Compound; Case; Functional; Remark; Result
B2O3/GaAs; -; DFT-r2SCAN; "a learned potential made the glass; this method failed its lab check"; "ρ (insulator) 1.553 g cm⁻³; ion-clamped dielectric constant of the insulator 1.930"
Al segregated at the SiO2/Si(110) interface on the Si site, abrupt interface model; 1.59 × 10¹⁴ atoms per square centimeter; DFT-r2SCAN; "energies inside the insulator are largely the cost of charging the slab; an idealized interface; this method failed its lab check"; "relative energy when substituting for Si in the bulk-like region of Si (main interface site = 0) 0.67 eV; energy on the substitutional site in the fifth atomic layer of Si relative to the main interface site 0.65 eV; dopant energy on the Si lattice site in the third Si atomic layer from the interface, relative to the primary interface site 0.56 eV; energy difference ΔE for Si-site substitution in the first Si atomic layer, measured from the main interface site 0.00 eV; energy at the Si site in bulk SiO2 relative to the main interface site 1.47 eV"
β-Ga2O3/β-AlGaO3 on β-Ga2O3(010); -; a dielectric-dependent hybrid+SOC; this method failed a lab check: barrier for holes; valence band offset ΔE_v (positive if lower in the second layer) 0.017 eV
CoAl(110) on Sr-ended SrZrO3(101) (orthorhombic perovskite structure); -; r2SCAN+rVV10; this method failed a lab check: a work of adhesion's change between two substrates; "interfacial work of separation 1.39 J m⁻²; metal–substrate work of adhesion W_a (not exceeding 2σ_metal) 1.39 J m⁻²; Young–Dupré contact angle 119 deg"
Ca (111) deposited on ζ-Fe2N-structured Mo2C (101); -; r2SCAN+rVV10; -; interlayer distance at the interface 1.95 Å
P-6m2 MoP(10-11) on Fd-3m NdMg2(110); -; r2SCAN+rVV10; -; "interfacial work of separation 2.79 J m⁻²; minimum atom–atom distance between film and substrate 2.63 Å; work function difference (film minus the substrate) 0.66 eV"
F-43m ZnS(110) on Pm-3m K3AuO(110); -; r2SCAN+rVV10; -; "interfacial work of separation 1.00 J m⁻²; minimum atom–atom distance between film and substrate 1.87 Å; dipole potential step across the interface 3.87 eV"
interfacial gallium impurity on silicon lattice sites, Sc3Si5(11-20) on Si(001); 1.12 × 10¹⁴ atoms per square centimeter; DFT-r2SCAN; "a lone dopant may differ; an idealized interface; this method failed its lab check"; "barrier height for electrons (Φ_B,n) 0.16 eV; p-type Schottky barrier height 0.61 eV"